Calculated properties

| crystal | space group | system | method | density of states N(E) averaged over approximately E$_F$ ± 0.4 eV [states/eV per atom] |
|---|---|---|---|---|
| Sc$_7$Ge$_2$Te$_2$ | #44 | - | DFT-r2SCAN | 0.883 |
| Y3PdAl5 | P31m | neutral Y-on-Al antisite (9-fold site), 27-atom cell | DFT-r2SCAN | 0.418 |